compound  symmetry  functional  result
CdIrO6Sr2  No. 14  r2SCAN  nearest neighbours (Ir–O) 1.93 Å; nearest neighbours (Cd–O) 2.25 Å; nearest neighbours (Sr–O) 2.49 Å
IrNiSi4Y2  No. 38  r2SCAN  reflectance (450 nm) 44 %; reflectance (550 nm) 50 %; reflectance (633 nm) 46 %; reflectance (650 nm) 46 %